DFT results

When an In atom (bonded to 5 O; to 6 O without the defect; 2.61 Å from the defect) at an O vacancy (charge +2; the missing O was bonded to 4 In; nearest metals In at 2.1 Å, In at 2.2 Å, In at 2.4 Å, In at 2.6 Å and In at 3.5 Å) in In-Ga-O in the amorphous phase (In:Ga at. ratio 3:1) is calculated with r²SCAN (remark: not checked against measurements; a learned potential made the glass; the structure isn't a minimum in HSE06; without the cell's charged background, about 0.2 eV higher per unit of positive charge; with the core hole its sign may differ), the initial-state chemical shift of the In 1s binding energy from its mean in the defect-free film is 0.63 eV and the initial-state indium 1s core-electron binding energy minus that of the same atom without the defect is 0.24 eV.
We ran r²SCAN on an In atom (bonded to 5 O and 1 H; to 6 O without the defect; 2.07 Å from the defect) at an O vacancy holding one H (charge -1; as H on metal; the missing O was bonded to 1 In, 1 Ga and 2 Zn; nearest metals Ga at 2.0 Å, Zn at 2.1 Å, Zn at 2.1 Å, In at 2.5 Å and Ga at 3.3 Å) in amorphous In-Ga-Zn oxide (In:Ga:Zn = 3:1:2) (remark: not checked against measurements; a learned potential made the glass; it may ionize in a larger cell; metals trap two of the electrons, and in HSE06 such forms are almost never as stable as charge +1; without the cell's charged background, about 0.2 eV higher per unit of positive charge; with the core hole its sign may differ) and found that its initial-state chemical shift of the In 1s binding energy from its mean in the defect-free film is 0.14 eV and its initial-state indium 1s core-electron binding energy minus that of the same atom without the defect is -0.07 eV.
When an In atom (bonded to 5 O; 2.50 Å from the defect) at an O vacancy holding two H (charge 0; as two H on metals; the missing O was bonded to 3 In; nearest metals In at 1.8 Å, In at 2.3 Å, In at 2.4 Å, In at 3.1 Å and In at 3.3 Å) in In-Zn-O in the amorphous phase (In:Zn at. ratio 5:1) is calculated with r²SCAN (remark: not checked against measurements; a learned potential made the glass; with the core hole its sign may differ), the initial-state chemical shift of the In 1s binding energy from its mean in the defect-free film is -0.10 eV and the initial-state indium 1s core-electron binding energy minus that of the same atom without the defect is 0.12 eV.
When an In atom (bonded to 5 O; 2.87 Å from the defect) at interstitial H (charge +1; as a hydroxyl; nearest metals In at 2.6 Å, In at 2.7 Å, In at 2.8 Å, In at 2.9 Å and In at 2.9 Å) in amorphous In2O3 is calculated with r²SCAN (remark: not checked against measurements; a learned potential made the glass; without the cell's charged background, about 0.2 eV higher per unit of positive charge; with the core hole its sign may differ), the initial-state chemical shift of the In 1s binding energy from its mean in the defect-free film is 0.19 eV and the initial-state indium 1s core-electron binding energy minus that of the same atom without the defect is 0.33 eV.
When an In atom (bonded to 6 O; 2.38 Å from the defect) at an O vacancy (charge +2; the missing O was bonded to 2 In and 2 Ga; nearest metals Ga at 2.3 Å, Ga at 2.3 Å, In at 2.4 Å, In at 2.4 Å and In at 3.6 Å) in In-Ga-O in the amorphous phase (In:Ga at. ratio 2:1) is calculated with r²SCAN (remark: not checked against measurements; a learned potential made the glass; without the cell's charged background, about 0.2 eV higher per unit of positive charge; with the core hole its sign may differ), the initial-state chemical shift of the In 1s binding energy from its mean in the defect-free film is 0.11 eV and the initial-state indium 1s core-electron binding energy minus that of the same atom without the defect is 0.21 eV.
We ran r²SCAN on an In atom (bonded to 6 O; 3.15 Å from the defect) at interstitial H (charge -1; as H on metal; nearest metals In at 1.8 Å, In at 1.9 Å, Zn at 3.0 Å, In at 3.2 Å and Ga at 3.2 Å) in a-In–Ga–Zn–O with cation ratio In:Ga:Zn = 3:2:1 (remark: not checked against measurements; a learned potential made the glass; usually not the lowest form at this charge; includes a lasting rearrangement of the glass; without the cell's charged background, about 0.2 eV higher per unit of positive charge; with the core hole its sign may differ) and found that its initial-state chemical shift of the In 1s binding energy from its mean in the defect-free film is 0.00 eV and its initial-state indium 1s core-electron binding energy minus that of the same atom without the defect is -0.18 eV.
We ran r²SCAN on an In atom (bonded to 6 O; to 5 O without the defect; 2.68 Å from the defect) (the lower in shift of 2 such) at interstitial H (charge -1; as a hydroxyl; nearest metals Zn at 2.6 Å, Zn at 2.6 Å, In at 2.7 Å, In at 2.7 Å and Zn at 3.0 Å) in In-Zn-O in the amorphous phase (In:Zn at. ratio 1:1) (remark: not checked against measurements; a learned potential made the glass; it may ionize in a larger cell; metals trap two of the electrons, and in HSE06 such forms are almost never as stable as charge +1; includes a lasting rearrangement of the glass; without the cell's charged background, about 0.2 eV higher per unit of positive charge; with the core hole its sign may differ) and found that its initial-state chemical shift of the In 1s binding energy from its mean in the defect-free film is -0.14 eV and its initial-state indium 1s core-electron binding energy minus that of the same atom without the defect is -0.43 eV.
We ran r²SCAN on an In atom (bonded to 6 O; 3.71 Å from the defect) at interstitial H (charge -1; as H on metal; nearest metals Ga at 1.6 Å, In at 2.0 Å, Ga at 2.7 Å, In at 2.7 Å and Ga at 3.3 Å) in amorphous In-Ga oxide (In:Ga = 1:1) (remark: not checked against measurements; a learned potential made the glass; usually not the lowest form at this charge; without the cell's charged background, about 0.2 eV higher per unit of positive charge; with the core hole its sign may differ) and found that its initial-state chemical shift of the In 1s binding energy from its mean in the defect-free film is 0.12 eV and its initial-state indium 1s core-electron binding energy minus that of the same atom without the defect is -0.09 eV.
When an In atom (bonded to 6 O; 3.83 Å from the defect) at interstitial H (charge -1; as a hydroxyl; nearest metals Zn at 2.1 Å, Zn at 2.4 Å, In at 2.7 Å, In at 2.8 Å and In at 2.9 Å) in In-Zn-O in the amorphous phase (In:Zn at. ratio 2:1) is calculated with r²SCAN (remark: not checked against measurements; a learned potential made the glass; it may ionize in a larger cell; metals trap two of the electrons, and in HSE06 such forms are almost never as stable as charge +1; without the cell's charged background, about 0.2 eV higher per unit of positive charge; with the core hole its sign may differ), the initial-state chemical shift of the In 1s binding energy from its mean in the defect-free film is -0.15 eV and the initial-state indium 1s core-electron binding energy minus that of the same atom without the defect is -0.08 eV.
When an In atom (bonded to 4 O; to 5 O without the defect; 3.81 Å from the defect) at interstitial H (charge +1; as a hydroxyl; nearest metals Zn at 2.5 Å, In at 2.7 Å, Zn at 3.0 Å, Zn at 3.1 Å and Ga at 3.4 Å) in a-InGaZnO4 (low density, 5.24 g/cc) is calculated with r²SCAN (remark: not checked against measurements; a learned potential made the glass; includes a lasting rearrangement of the glass; without the cell's charged background, about 0.2 eV higher per unit of positive charge; with the core hole its sign may differ), the initial-state chemical shift of the In 1s binding energy from its mean in the defect-free film is -0.01 eV and the initial-state indium 1s core-electron binding energy minus that of the same atom without the defect is 0.47 eV.
When an In atom (bonded to 6 O; 2.33 Å from the defect) at an O vacancy with one H 5.5 Å away (charge +1; as H on metal; the missing O was bonded to 1 In and 2 Ga; the metals nearest to the vacant site are Ga at 1.8 Å, Ga at 2.1 Å, In at 2.3 Å, Ga at 2.8 Å and Ga at 3.3 Å) in a-In–Ga–Zn–O with cation ratio In:Ga:Zn = 2:3:1 is calculated with r²SCAN (remark: not checked against measurements; a learned potential made the glass; without the cell's charged background, about 0.2 eV higher per unit of positive charge; with the core hole its sign may differ), the initial-state chemical shift of the In 1s binding energy from its mean in the defect-free film is -0.11 eV and the initial-state indium 1s core-electron binding energy minus that of the same atom without the defect is 0.18 eV.